Relaxed structures from a DFT study of these cases:
- an N vacancy with added 2 H near the interface of pseudomorphic Al0.25Ga0.75N on GaN(0001)
- an N vacancy near the interface of pseudomorphic Al0.25Ga0.75N on GaN(0001)

They can include metastable forms and reference structures, such as a clean host or a free molecule. Learned potentials proposed many of the starting structures, and made any amorphous part.

A periodic cell (Al20Ga140H2N159, charge +3), relaxed in r2SCAN:
321
Lattice="12.7344 0 0 0 11.0283 0 0 0 25.7721" pbc="T T T"
N 3.183 1.84 0.677
N 6.367 1.84 0.717
N 9.55 1.838 0.674
N 12.733 1.842 0.723
N 1.589 4.596 0.726
N 4.775 4.595 0.723
N 7.957 4.594 0.718
N 11.144 4.595 0.726
N 0 7.352 0.68
N 3.182 7.354 0.724
N 6.366 7.353 0.674
N 9.551 7.354 0.721
N 1.593 10.108 0.724
N 4.772 10.108 0.719
N 7.96 10.11 0.716
N 11.141 10.109 0.722
Ga 1.596 0.923 1.333
Ga 4.771 0.923 1.333
Ga 7.963 0.922 1.334
Ga 11.135 0.923 1.335
Ga 3.182 3.671 1.339
Ga 6.368 3.675 1.344
Ga 9.548 3.67 1.335
Ga 1.586 6.437 1.342
Ga 4.78 6.438 1.337
Ga 7.953 6.436 1.332
Ga 11.146 6.437 1.339
Ga 3.184 9.19 1.349
Ga 6.367 9.185 1.333
Ga 9.548 9.192 1.345
Ga 12.732 9.184 1.338
Ga 0 3.677 1.353
N 1.592 0.922 3.294
N 4.775 0.921 3.292
N 7.96 0.92 3.294
N 11.139 0.922 3.296
N 0.001 3.678 3.315
N 3.18 3.676 3.305
N 6.369 3.675 3.299
N 9.548 3.674 3.296
N 1.589 6.435 3.31
N 4.776 6.437 3.3
N 7.956 6.434 3.292
N 11.144 6.436 3.305
N 3.185 9.189 3.308
N 6.369 9.19 3.291
N 9.547 9.192 3.3
N 12.732 9.187 3.302
Ga 3.186 1.834 3.914
Ga 6.368 1.838 3.917
Ga 9.547 1.838 3.92
Ga 12.733 1.833 3.915
Ga 1.593 4.597 3.926
Ga 4.78 4.595 3.909
Ga 7.958 4.597 3.916
Ga 11.136 4.594 3.913
Ga -0.001 7.353 3.926
Ga 3.185 7.352 3.923
Ga 6.37 7.356 3.916
Ga 9.544 7.356 3.911
Ga 1.591 10.112 3.909
Ga 4.782 10.112 3.912
Ga 7.957 10.112 3.918
Ga 11.137 10.111 3.912
N 3.187 1.831 5.879
N 6.369 1.839 5.882
N 9.546 1.838 5.885
N 12.732 1.832 5.888
N 1.592 4.599 5.92
N 4.784 4.593 5.873
N 7.957 4.598 5.882
N 11.134 4.592 5.884
N 0.001 7.354 5.91
N 3.183 7.353 5.907
N 6.372 7.357 5.878
N 9.542 7.358 5.876
N 1.592 10.116 5.874
N 4.783 10.113 5.876
N 7.957 10.111 5.884
N 11.134 10.112 5.877
Ga 1.597 0.92 6.495
Ga 4.784 0.918 6.501
Ga 7.955 0.917 6.505
Ga 11.131 0.917 6.496
Ga 3.207 3.664 6.475
Ga 6.372 3.673 6.502
Ga 9.538 3.672 6.497
Ga 12.717 3.666 6.48
Ga 1.593 6.442 6.503
Ga 4.795 6.427 6.481
Ga 7.957 6.434 6.501
Ga 11.121 6.433 6.475
Ga 3.189 9.211 6.48
Ga 6.369 9.192 6.504
Ga 9.544 9.193 6.503
Ga 12.73 9.213 6.481
N 3.218 3.654 8.445
N 4.807 6.421 8.446
N 11.108 6.431 8.446
N 3.192 9.226 8.449
N 12.727 9.227 8.448
N 1.598 0.919 8.47
N 4.785 0.921 8.468
N 7.958 0.919 8.472
N 11.129 0.918 8.47
N 6.371 3.674 8.473
N 9.539 3.673 8.471
N 12.71 3.659 8.48
N 7.958 6.43 8.47
N 6.368 9.189 8.471
N 9.547 9.191 8.475
N 1.593 6.443 8.585
Ga 1.617 4.516 8.959
Ga 3.284 7.409 9.004
Ga 12.642 7.411 9
Ga 3.2 1.821 9.092
Ga 6.372 1.838 9.099
Ga 9.538 1.837 9.094
Ga 12.727 1.796 9.055
Ga 4.791 4.594 9.092
Ga 7.952 4.598 9.097
Ga 11.106 4.606 9.05
Ga 6.383 7.357 9.097
Ga 9.526 7.359 9.097
Ga 1.595 10.112 9.091
Ga 4.794 10.124 9.099
Ga 7.954 10.113 9.099
Ga 11.126 10.117 9.097
Ga 1.593 6.458 10.917
N 1.611 4.567 11.01
N 3.226 7.373 11.005
N 12.692 7.378 11.002
N 0.003 1.823 11.073
N 3.185 1.838 11.058
N 6.368 1.837 11.064
N 9.552 1.84 11.062
N 4.769 4.599 11.06
N 7.962 4.598 11.066
N 11.131 4.607 11.067
N 9.551 7.349 11.065
N 6.366 7.351 11.059
N 1.59 10.107 11.061
N 4.777 10.111 11.063
N 7.955 10.112 11.063
N 11.147 10.113 11.066
Ga 12.728 3.675 11.365
Ga 1.613 0.911 11.69
Ga 4.784 0.916 11.701
Ga 7.954 0.917 11.701
Ga 11.123 0.914 11.691
Ga 3.207 3.664 11.692
Ga 6.368 3.672 11.684
Ga 9.531 3.666 11.69
Ga 4.786 6.429 11.7
Ga 7.953 6.436 11.7
Ga 11.136 6.449 11.691
Ga 0.002 9.201 11.701
Ga 3.188 9.198 11.686
Ga 6.368 9.189 11.702
Ga 9.543 9.194 11.682
H 1.629 6.411 12.877
N 6.358 3.671 13.635
N 3.185 9.179 13.636
N 9.548 9.197 13.634
N 1.628 0.933 13.658
N 4.743 0.936 13.662
N 7.996 0.943 13.663
N 11.116 0.95 13.659
N 3.166 3.631 13.656
N 9.563 3.64 13.658
N 4.8 6.448 13.662
N 7.927 6.448 13.663
N 11.181 6.456 13.657
N 12.733 9.147 13.664
N 6.367 9.154 13.663
H 0.136 3.742 13.751
N 1.555 6.432 13.884
Al 3.199 1.824 14.288
Ga 6.368 1.833 14.294
Al 9.542 1.835 14.29
Ga 4.788 4.599 14.3
Ga 7.922 4.601 14.296
Al 6.369 7.357 14.278
Ga 9.515 7.381 14.297
Al 12.691 7.383 14.339
Ga 1.606 10.072 14.303
Ga 4.785 10.112 14.294
Ga 7.949 10.116 14.293
Ga 11.127 10.086 14.298
Ga 0.008 1.615 14.373
Ga 1.687 4.576 14.394
Ga 10.949 4.713 14.376
Ga 3.251 7.386 14.355
N 3.184 1.838 16.169
N 9.55 1.839 16.169
N 0 1.875 16.243
N 6.366 1.873 16.239
N 4.8 4.575 16.242
N 7.928 4.575 16.238
N 11.176 4.578 16.245
N 6.365 7.348 16.165
N 9.552 7.386 16.239
N 12.726 7.359 16.201
N 1.622 10.092 16.245
N 4.742 10.089 16.24
N 7.989 10.09 16.239
N 11.112 10.095 16.24
N 1.553 4.562 16.277
N 3.188 7.39 16.276
Ga 1.623 0.915 16.887
Ga 4.777 0.917 16.867
Ga 7.956 0.917 16.866
Ga 11.11 0.915 16.885
Ga 3.203 3.651 16.895
Al 6.364 3.671 16.86
Ga 9.527 3.653 16.884
Al 12.728 3.671 16.881
Ga 4.792 6.434 16.884
Ga 7.946 6.438 16.868
Ga 1.583 6.452 16.895
Ga 11.142 6.459 16.9
Al 3.189 9.197 16.878
Ga 6.366 9.18 16.864
Al 9.544 9.192 16.861
Ga 12.732 9.196 16.887
N 6.365 3.676 18.739
N 12.727 3.673 18.746
N 9.551 9.189 18.739
N 1.623 0.939 18.816
N 4.741 0.938 18.809
N 7.991 0.938 18.807
N 11.109 0.938 18.814
N 3.183 3.636 18.822
N 9.549 3.638 18.813
N 1.557 6.449 18.823
N 4.809 6.45 18.819
N 11.172 6.449 18.824
N 7.925 6.452 18.808
N -0.001 9.154 18.82
N 3.181 9.193 18.752
N 6.366 9.151 18.807
Al 3.187 1.835 19.437
Ga 6.366 1.845 19.43
Al 9.546 1.836 19.433
Ga 12.732 1.843 19.443
Ga 1.583 4.588 19.442
Ga 4.785 4.591 19.44
Ga 7.947 4.594 19.434
Ga 11.144 4.59 19.445
Ga 3.187 7.361 19.439
Al 6.367 7.354 19.43
Ga 9.543 7.362 19.438
Al 12.733 7.354 19.44
Ga 1.598 10.105 19.444
Ga 4.772 10.106 19.434
Ga 7.962 10.105 19.429
Ga 11.132 10.103 19.44
N 3.182 1.837 21.312
N 9.55 1.838 21.308
N -0.001 7.352 21.314
N 6.367 7.352 21.308
N -0.001 1.876 21.381
N 6.366 1.876 21.375
N 1.557 4.575 21.381
N 4.807 4.576 21.381
N 7.925 4.576 21.377
N 11.174 4.576 21.382
N 3.182 7.39 21.381
N 9.55 7.39 21.379
N 1.623 10.091 21.384
N 4.742 10.09 21.378
N 7.991 10.09 21.374
N 11.108 10.091 21.38
Ga 1.598 0.923 21.997
Ga 4.769 0.922 21.991
Ga 7.964 0.922 21.988
Ga 11.133 0.923 21.994
Ga 3.183 3.667 21.994
Al 6.366 3.675 21.99
Ga 9.548 3.668 21.993
Al 12.733 3.676 21.996
Ga 1.584 6.437 21.995
Ga 4.782 6.438 21.992
Ga 7.95 6.437 21.991
Ga 11.147 6.438 21.995
Al 3.184 9.19 21.992
Ga 6.367 9.182 21.989
Al 9.548 9.191 21.991
Ga 12.733 9.183 21.996
N 1.625 0.939 23.944
N 4.74 0.939 23.939
N 7.993 0.94 23.936
N 11.107 0.939 23.941
N 3.182 3.637 23.942
N 9.55 3.636 23.94
N -0.001 3.677 23.881
N 6.366 3.676 23.876
N 1.556 6.453 23.943
N 4.809 6.453 23.94
N 7.923 6.453 23.939
N 11.177 6.453 23.942
N -0.001 9.15 23.943
N 3.182 9.19 23.878
N 6.366 9.15 23.937
N 9.55 9.19 23.876
Ga 6.367 1.842 24.539
Al 9.549 1.838 24.549
Ga 12.733 1.843 24.544
Ga 1.587 4.593 24.546
Ga 4.779 4.593 24.543
Ga 7.954 4.593 24.54
Ga 11.145 4.593 24.545
Ga 3.183 7.357 24.544
Al 6.366 7.353 24.549
Ga 9.55 7.357 24.542
Ga 1.595 10.106 24.544
Ga 4.771 10.107 24.541
Ga 7.962 10.108 24.539
Ga 11.137 10.107 24.543
Al 3.183 1.839 24.552
Al -0.001 7.352 24.554

A periodic cell (Al20Ga140H2N159, charge +2, net moment 1 μB), relaxed in r2SCAN:
321
Lattice="12.7344 0 0 0 11.0283 0 0 0 25.7721" pbc="T T T"
N 0.002 1.84 0.713
N 3.186 1.838 0.668
N 6.369 1.84 0.712
N 9.553 1.838 0.668
N 1.592 4.594 0.713
N 4.779 4.594 0.712
N 7.959 4.594 0.712
N 11.146 4.594 0.713
N 0.002 7.351 0.667
N 3.185 7.353 0.712
N 6.369 7.352 0.669
N 9.552 7.354 0.712
N 1.596 10.108 0.713
N 4.776 10.108 0.711
N 7.962 10.108 0.711
N 11.142 10.108 0.713
Ga 1.601 0.921 1.334
Ga 4.774 0.921 1.333
Ga 7.967 0.921 1.333
Ga 11.14 0.921 1.334
Ga 0.004 3.676 1.346
Ga 3.187 3.67 1.334
Ga 6.371 3.675 1.346
Ga 9.554 3.67 1.334
Ga 1.59 6.435 1.334
Ga 4.784 6.435 1.335
Ga 7.957 6.435 1.335
Ga 11.151 6.435 1.334
Ga 0.003 9.183 1.332
Ga 3.188 9.189 1.345
Ga 6.37 9.184 1.334
Ga 9.553 9.189 1.345
N 1.595 0.915 3.291
N 4.775 0.915 3.29
N 7.96 0.915 3.29
N 11.14 0.915 3.291
N 0.001 3.672 3.3
N 3.185 3.671 3.291
N 6.368 3.672 3.299
N 9.551 3.671 3.291
N 1.591 6.429 3.292
N 4.778 6.429 3.292
N 7.957 6.429 3.292
N 11.145 6.429 3.292
N 0.001 9.181 3.288
N 3.186 9.184 3.297
N 6.368 9.183 3.291
N 9.549 9.184 3.297
Ga 3.185 1.835 3.928
Ga 6.366 1.833 3.929
Ga 9.547 1.835 3.928
Ga 12.733 1.832 3.926
Ga 1.592 4.591 3.929
Ga 4.774 4.591 3.931
Ga 7.958 4.591 3.931
Ga 11.139 4.591 3.929
Ga 3.183 7.345 3.93
Ga 6.366 7.348 3.933
Ga 9.548 7.345 3.929
Ga 12.733 7.346 3.932
Ga 1.59 10.102 3.923
Ga 4.775 10.105 3.928
Ga 7.956 10.105 3.928
Ga 11.141 10.102 3.923
N 0.002 1.825 5.883
N 3.19 1.831 5.88
N 6.369 1.83 5.884
N 9.548 1.832 5.88
N 1.594 4.585 5.886
N 4.777 4.586 5.886
N 7.96 4.586 5.886
N 11.144 4.585 5.885
N 0.002 7.339 5.886
N 3.186 7.339 5.884
N 6.369 7.343 5.886
N 9.552 7.34 5.884
N 1.595 10.093 5.875
N 4.778 10.101 5.882
N 7.96 10.101 5.882
N 11.143 10.093 5.875
Ga 1.604 0.902 6.502
Ga 4.78 0.909 6.521
Ga 7.96 0.91 6.521
Ga 11.137 0.902 6.502
Ga 0.003 3.665 6.516
Ga 3.188 3.667 6.521
Ga 6.37 3.667 6.525
Ga 9.552 3.667 6.521
Ga 1.596 6.422 6.523
Ga 4.78 6.423 6.524
Ga 7.961 6.423 6.524
Ga 11.144 6.422 6.523
Ga 0.003 9.179 6.515
Ga 3.189 9.178 6.518
Ga 6.37 9.181 6.522
Ga 9.551 9.178 6.518
N 1.611 0.891 8.449
N 11.126 0.891 8.449
N 4.779 0.909 8.474
N 7.958 0.909 8.474
N 0.001 3.653 8.481
N 3.184 3.666 8.48
N 6.368 3.666 8.482
N 9.553 3.666 8.479
N 1.593 6.417 8.481
N 4.779 6.419 8.477
N 7.958 6.419 8.477
N 11.144 6.417 8.48
N 0.001 9.174 8.468
N 3.191 9.172 8.473
N 6.368 9.179 8.474
N 9.546 9.172 8.472
Ga 0.001 1.781 9.04
Ga 3.186 1.825 9.106
Ga 6.368 1.826 9.114
Ga 9.549 1.825 9.105
Ga 1.594 4.582 9.105
Ga 4.776 4.585 9.119
Ga 7.96 4.585 9.119
Ga 11.141 4.582 9.105
Ga 0.001 7.34 9.111
Ga 3.188 7.337 9.113
Ga 6.368 7.343 9.114
Ga 9.547 7.337 9.113
Ga 1.596 10.087 9.101
Ga 4.779 10.1 9.111
Ga 7.957 10.1 9.111
Ga 11.139 10.087 9.101
N 0.002 1.731 10.972
N 3.182 1.832 11.062
N 6.369 1.83 11.069
N 9.555 1.832 11.062
N 1.573 4.571 11.094
N 4.767 4.585 11.079
N 7.971 4.585 11.079
N 11.164 4.571 11.093
N 0.001 7.338 11.065
N 3.185 7.33 11.067
N 6.369 7.345 11.066
N 9.552 7.33 11.067
N 1.598 10.078 11.055
N 4.78 10.105 11.066
N 7.957 10.105 11.066
N 11.139 10.078 11.055
Ga 0.001 3.557 11.529
Ga 1.607 0.881 11.677
Ga 4.777 0.915 11.708
Ga 7.96 0.915 11.708
Ga 11.13 0.881 11.677
Ga 3.178 3.664 11.716
Ga 6.369 3.668 11.698
Ga 9.56 3.664 11.715
Ga 1.589 6.431 11.71
Ga 4.781 6.427 11.712
Ga 7.957 6.426 11.712
Ga 11.148 6.431 11.71
Ga 0.001 9.177 11.701
Ga 3.194 9.175 11.691
Ga 6.369 9.185 11.709
Ga 9.544 9.175 11.691
H 12.732 2.969 13.135
N 1.649 0.901 13.643
N 11.087 0.9 13.643
N 6.368 3.685 13.646
N 3.205 9.206 13.637
N 9.531 9.205 13.636
N 4.742 0.962 13.667
N 7.994 0.962 13.667
N 3.124 3.664 13.683
N 9.613 3.664 13.683
N 1.585 6.523 13.667
N 4.811 6.455 13.671
N 7.926 6.455 13.671
N 11.152 6.523 13.666
N 0.001 9.169 13.662
N 6.368 9.167 13.668
Ga 0.001 1.673 14.245
H 0.002 4.492 14.183
Al 3.176 1.847 14.28
Ga 6.368 1.849 14.293
Al 9.561 1.847 14.279
Ga 4.78 4.607 14.296
Ga 7.956 4.607 14.296
Al 0.001 7.385 14.284
Ga 3.218 7.393 14.296
Al 6.368 7.364 14.278
Ga 9.518 7.392 14.296
Ga 1.61 10.085 14.287
Ga 4.784 10.132 14.288
Ga 7.952 10.132 14.288
Ga 11.126 10.084 14.287
Ga 1.677 4.75 14.39
Ga 11.06 4.75 14.389
N 0.001 1.919 16.169
N 3.185 1.857 16.167
N 6.368 1.889 16.244
N 9.552 1.857 16.167
N 4.808 4.591 16.245
N 7.928 4.591 16.244
N 0.001 7.369 16.174
N 3.189 7.41 16.248
N 6.368 7.366 16.169
N 9.547 7.41 16.248
N 1.623 10.11 16.239
N 4.747 10.109 16.241
N 7.989 10.109 16.241
N 11.113 10.109 16.239
N 1.587 4.612 16.298
N 11.15 4.612 16.297
Ga 1.603 0.944 16.841
Ga 11.133 0.944 16.841
Al 0.001 3.709 16.843
Ga 4.773 0.936 16.854
Ga 7.963 0.936 16.854
Ga 3.203 3.677 16.877
Al 6.368 3.689 16.851
Ga 9.533 3.676 16.877
Ga 1.592 6.483 16.887
Ga 4.785 6.453 16.859
Ga 7.951 6.453 16.859
Ga 11.145 6.483 16.886
Ga 0.001 9.205 16.857
Al 3.19 9.213 16.853
Ga 6.368 9.198 16.852
Al 9.546 9.213 16.853
N 0.001 3.688 18.728
N 6.368 3.69 18.739
N 3.184 9.207 18.739
N 9.552 9.207 18.739
N 1.62 0.957 18.791
N 4.742 0.951 18.806
N 7.993 0.952 18.806
N 11.116 0.957 18.791
N 3.188 3.65 18.82
N 9.548 3.65 18.819
N 1.56 6.473 18.826
N 4.809 6.465 18.81
N 7.927 6.465 18.81
N 11.176 6.473 18.826
N 0.001 9.168 18.807
N 6.368 9.165 18.806
Al 3.184 1.848 19.414
Al 9.552 1.848 19.414
Ga 0.001 1.86 19.415
Ga 6.368 1.858 19.414
Ga 1.587 4.605 19.416
Ga 4.785 4.606 19.422
Ga 7.95 4.606 19.422
Ga 11.149 4.605 19.416
Al 0.001 7.372 19.428
Ga 3.189 7.377 19.423
Al 6.368 7.366 19.414
Ga 9.546 7.377 19.423
Ga 1.598 10.123 19.412
Ga 4.772 10.12 19.415
Ga 7.963 10.12 19.415
Ga 11.138 10.123 19.412
N 3.183 1.845 21.3
N 9.553 1.845 21.3
N 0.001 7.365 21.31
N 6.368 7.361 21.302
N 0.001 1.886 21.368
N 6.368 1.885 21.37
N 1.559 4.585 21.37
N 4.81 4.586 21.375
N 7.927 4.586 21.375
N 11.177 4.585 21.37
N 3.186 7.401 21.376
N 9.55 7.401 21.375
N 1.625 10.102 21.368
N 4.744 10.1 21.37
N 7.992 10.1 21.37
N 11.111 10.102 21.367
Ga 1.599 0.932 21.974
Ga 4.77 0.931 21.973
Ga 7.966 0.931 21.972
Ga 11.137 0.932 21.974
Al 0.001 3.685 21.975
Ga 3.184 3.676 21.972
Al 6.368 3.684 21.977
Ga 9.552 3.677 21.972
Ga 1.587 6.446 21.975
Ga 4.784 6.446 21.976
Ga 7.952 6.446 21.976
Ga 11.149 6.446 21.975
Ga 0.001 9.196 21.975
Al 3.185 9.201 21.974
Ga 6.368 9.192 21.973
Al 9.552 9.201 21.974
N 1.626 0.945 23.931
N 4.741 0.944 23.93
N 7.994 0.944 23.93
N 11.109 0.944 23.931
N 3.183 3.641 23.93
N 9.551 3.641 23.93
N 0 3.681 23.868
N 6.367 3.681 23.87
N 1.558 6.458 23.932
N 4.81 6.458 23.933
N 7.924 6.458 23.933
N 11.177 6.458 23.932
N 0 9.157 23.932
N 3.183 9.196 23.868
N 6.367 9.155 23.931
N 9.551 9.196 23.868
Ga 0 1.847 24.529
Al 3.184 1.843 24.538
Ga 6.367 1.847 24.528
Al 9.55 1.843 24.538
Ga 1.588 4.598 24.529
Ga 4.779 4.597 24.529
Ga 7.955 4.598 24.529
Ga 11.146 4.597 24.529
Al 0 7.357 24.537
Ga 3.183 7.361 24.529
Al 6.367 7.357 24.54
Ga 9.55 7.361 24.529
Ga 1.595 10.112 24.529
Ga 4.772 10.112 24.528
Ga 7.962 10.112 24.528
Ga 11.139 10.113 24.529

A periodic cell (Al20Ga140H2N159, charge -1), relaxed in r2SCAN:
321
Lattice="12.7344 0 0 0 11.0283 0 0 0 25.7721" pbc="T T T"
N 3.183 1.838 0.663
N 6.367 1.84 0.71
N 9.55 1.838 0.663
N 12.733 1.84 0.707
N 1.589 4.595 0.707
N 4.777 4.595 0.709
N 7.957 4.595 0.709
N 11.144 4.594 0.707
N -0.001 7.352 0.662
N 3.183 7.355 0.708
N 6.368 7.353 0.664
N 9.55 7.354 0.708
N 1.593 10.108 0.707
N 4.774 10.108 0.708
N 7.96 10.108 0.71
N 11.139 10.108 0.708
Ga 1.595 0.922 1.331
Ga 4.77 0.922 1.332
Ga 7.963 0.922 1.334
Ga 11.136 0.922 1.333
Ga -0.001 3.676 1.343
Ga 3.183 3.671 1.331
Ga 6.368 3.676 1.345
Ga 9.55 3.67 1.333
Ga 1.586 6.437 1.332
Ga 4.781 6.437 1.332
Ga 7.954 6.436 1.335
Ga 11.147 6.436 1.331
Ga -0.001 9.184 1.331
Ga 3.183 9.191 1.343
Ga 6.367 9.185 1.335
Ga 9.55 9.19 1.345
N 1.593 0.92 3.284
N 4.776 0.92 3.286
N 7.961 0.919 3.289
N 11.139 0.919 3.287
N 0.001 3.676 3.293
N 3.186 3.675 3.285
N 6.37 3.676 3.295
N 9.552 3.674 3.287
N 1.591 6.436 3.286
N 4.78 6.436 3.286
N 7.958 6.434 3.289
N 11.144 6.433 3.285
N 0 9.188 3.284
N 3.185 9.192 3.293
N 6.368 9.188 3.289
N 9.55 9.188 3.296
Ga 0 1.836 3.925
Ga 3.185 1.837 3.925
Ga 6.368 1.837 3.929
Ga 9.55 1.839 3.931
Ga 1.594 4.596 3.924
Ga 4.778 4.597 3.924
Ga 7.962 4.595 3.93
Ga 11.142 4.596 3.926
Ga 9.552 7.35 3.93
Ga 3.187 7.354 3.923
Ga 6.369 7.353 3.932
Ga 12.733 7.353 3.928
Ga 1.591 10.109 3.924
Ga 4.777 10.111 3.929
Ga 7.959 10.109 3.93
Ga 11.143 10.108 3.926
N 0 1.835 5.876
N 3.187 1.836 5.873
N 6.368 1.838 5.881
N 9.549 1.84 5.881
N 1.597 4.598 5.875
N 4.783 4.598 5.874
N 7.965 4.594 5.883
N 11.145 4.594 5.877
N 9.555 7.348 5.882
N 3.191 7.357 5.873
N 6.372 7.354 5.883
N 12.731 7.353 5.876
N 1.592 10.107 5.874
N 4.779 10.112 5.881
N 7.961 10.109 5.882
N 11.142 10.105 5.877
Ga 1.596 0.916 6.513
Ga 4.776 0.921 6.525
Ga 7.958 0.918 6.525
Ga 11.139 0.914 6.513
Ga 0.003 3.675 6.514
Ga 3.193 3.674 6.508
Ga 6.372 3.677 6.524
Ga 9.557 3.677 6.528
Ga 1.596 6.443 6.506
Ga 4.779 6.434 6.519
Ga 7.963 6.432 6.526
Ga 11.146 6.428 6.527
Ga 0.001 9.19 6.522
Ga 3.185 9.194 6.521
Ga 6.368 9.192 6.525
Ga 9.551 9.186 6.524
N 1.599 6.457 8.447
N 1.598 0.915 8.458
N 4.773 0.925 8.475
N 7.955 0.916 8.474
N 11.132 0.908 8.457
N 0.013 3.672 8.464
N 3.203 3.673 8.45
N 6.375 3.677 8.476
N 9.563 3.676 8.48
N 4.781 6.435 8.468
N 7.963 6.431 8.475
N 11.149 6.421 8.479
N 0.001 9.19 8.47
N 3.185 9.201 8.472
N 6.366 9.192 8.475
N 9.549 9.18 8.475
Ga 3.177 1.844 9.118
Ga 6.366 1.839 9.121
Ga 9.549 1.834 9.116
Ga 12.731 1.818 9.083
Ga 1.619 4.616 9.062
Ga 4.781 4.599 9.116
Ga 7.969 4.594 9.122
Ga 11.161 4.584 9.133
Ga 9.558 7.341 9.126
Ga 0.003 7.351 9.117
Ga 3.192 7.363 9.107
Ga 6.372 7.353 9.116
Ga 1.589 10.114 9.123
Ga 4.777 10.117 9.119
Ga 7.96 10.106 9.121
Ga 11.141 10.102 9.115
N 12.711 1.789 11.012
N 1.646 4.648 10.977
N 6.358 1.84 11.072
N 9.537 1.83 11.057
N 3.16 1.855 11.069
N 4.785 4.606 11.068
N 7.975 4.593 11.069
N 11.188 4.556 11.106
N -0.001 7.346 11.062
N 9.563 7.324 11.072
N 3.206 7.379 11.053
N 6.376 7.357 11.064
N 1.581 10.117 11.075
N 4.778 10.129 11.07
N 7.957 10.103 11.072
N 11.135 10.088 11.059
Ga 0.094 3.627 11.616
Ga 1.561 0.933 11.74
Ga 4.754 0.94 11.717
Ga 7.949 0.915 11.717
Ga 11.118 0.896 11.709
Ga 3.177 3.701 11.71
Ga 6.373 3.682 11.705
Ga 9.561 3.659 11.736
Ga 4.782 6.446 11.712
Ga 7.962 6.427 11.719
Ga 11.158 6.402 11.749
Ga 1.614 6.458 11.689
Ga 3.18 9.213 11.704
Ga 6.361 9.194 11.715
Ga 9.549 9.167 11.709
Ga 12.727 9.179 11.72
H 0.804 3.486 13.038
N 11.001 0.835 13.645
N 6.343 3.683 13.648
N 1.639 6.57 13.633
N 3.172 9.264 13.647
N 7.937 0.919 13.674
N 1.521 1.004 13.691
N 4.7 0.971 13.674
N 9.456 3.611 13.67
N 3.2 3.682 13.678
N 7.909 6.445 13.675
N 11.161 6.381 13.686
N 4.811 6.477 13.671
N 9.519 9.139 13.651
N 12.716 9.133 13.675
N 6.344 9.164 13.673
Ga 6.334 1.849 14.289
Al 9.505 1.813 14.268
Al 3.117 1.87 14.277
Ga 12.487 2.011 14.255
Ga 4.782 4.619 14.296
Ga 7.934 4.593 14.295
H 0.099 4.74 14.297
Ga 1.681 4.736 14.304
Ga 9.56 7.298 14.286
Al 12.73 7.307 14.266
Ga 3.215 7.434 14.284
Al 6.368 7.364 14.277
Ga 4.763 10.149 14.288
Ga 7.949 10.094 14.286
Ga 11.113 10.063 14.285
Ga 1.541 10.161 14.284
Ga 11.189 4.351 14.352
N 3.171 1.845 16.175
N 9.531 1.83 16.172
N -0.001 7.339 16.17
N 3.189 7.406 16.248
N 6.364 7.358 16.174
N 9.543 7.382 16.25
N 1.611 10.095 16.245
N 4.739 10.103 16.248
N 7.981 10.088 16.248
N 11.1 10.08 16.25
N 6.353 1.879 16.25
N 12.718 1.872 16.272
N 1.603 4.584 16.289
N 4.81 4.588 16.255
N 7.913 4.577 16.257
N 11.136 4.57 16.329
Ga 1.572 0.931 16.834
Ga 4.753 0.932 16.847
Ga 7.951 0.919 16.846
Ga 11.127 0.919 16.843
Al 12.733 3.681 16.841
Ga 11.139 6.426 16.845
Al 3.174 9.205 16.842
Ga 6.358 9.187 16.847
Al 9.542 9.182 16.842
Ga 12.726 9.175 16.837
Ga 3.195 3.67 16.868
Al 6.361 3.68 16.851
Ga 9.53 3.659 16.868
Ga 1.591 6.445 16.857
Ga 4.778 6.446 16.851
Ga 7.949 6.435 16.85
N 0.004 3.68 18.748
N 6.361 3.677 18.746
N 3.179 9.196 18.738
N 9.541 9.188 18.739
N 1.622 0.939 18.809
N 4.736 0.94 18.81
N 7.981 0.936 18.81
N 11.098 0.935 18.812
N 3.19 3.636 18.828
N 9.535 3.631 18.83
N 1.559 6.46 18.818
N 4.804 6.456 18.813
N 7.92 6.452 18.814
N 11.172 6.459 18.817
N 6.359 9.153 18.809
N 12.729 9.152 18.805
Al 3.177 1.836 19.412
Ga 6.36 1.845 19.41
Al 9.542 1.833 19.413
Ga 12.729 1.845 19.398
Ga 1.586 4.594 19.407
Ga 4.779 4.595 19.416
Ga 7.947 4.592 19.416
Ga 11.144 4.592 19.397
Ga 3.181 7.365 19.41
Al 6.363 7.354 19.409
Ga 9.548 7.358 19.409
Al 12.729 7.355 19.409
Ga 1.589 10.11 19.403
Ga 4.764 10.109 19.407
Ga 7.958 10.105 19.407
Ga 11.131 10.105 19.403
N 3.18 1.837 21.305
N 9.545 1.835 21.305
N 6.364 7.354 21.301
N 12.732 7.353 21.302
N 6.363 1.877 21.372
N 12.73 1.875 21.367
N 1.558 4.578 21.372
N 4.807 4.579 21.377
N 7.921 4.578 21.377
N 11.171 4.576 21.367
N 3.182 7.393 21.372
N 9.546 7.391 21.372
N 1.62 10.09 21.368
N 4.739 10.091 21.37
N 7.987 10.09 21.37
N 11.105 10.088 21.368
Ga 1.592 0.923 21.966
Ga 4.765 0.923 21.971
Ga 7.96 0.922 21.971
Ga 11.133 0.921 21.966
Ga 3.18 3.67 21.969
Al 6.364 3.677 21.974
Ga 9.549 3.669 21.966
Al 12.731 3.676 21.965
Ga 1.583 6.438 21.968
Ga 4.779 6.439 21.972
Ga 7.949 6.438 21.971
Ga 11.146 6.436 21.965
Al 3.179 9.193 21.97
Ga 6.363 9.184 21.969
Al 9.547 9.19 21.97
Ga 12.73 9.184 21.968
N 1.624 0.94 23.927
N 4.739 0.939 23.929
N 7.991 0.939 23.93
N 11.105 0.939 23.927
N 3.182 3.636 23.929
N 9.548 3.636 23.927
N 6.365 3.676 23.868
N 12.732 3.676 23.862
N 1.555 6.454 23.928
N 4.809 6.455 23.93
N 7.922 6.454 23.93
N 11.175 6.454 23.927
N 3.181 9.191 23.865
N 6.365 9.15 23.928
N 9.548 9.191 23.865
N 12.732 9.151 23.928
Al 3.181 1.838 24.536
Ga 6.365 1.842 24.529
Al 9.549 1.838 24.536
Ga 12.732 1.843 24.525
Ga 1.585 4.593 24.525
Ga 4.777 4.594 24.528
Ga 7.954 4.593 24.528
Ga 11.144 4.593 24.525
Ga 3.181 7.357 24.527
Al 6.366 7.353 24.538
Ga 9.549 7.357 24.527
Al 12.732 7.352 24.535
Ga 1.593 10.108 24.526
Ga 4.77 10.107 24.528
Ga 7.96 10.107 24.529
Ga 11.136 10.108 24.527
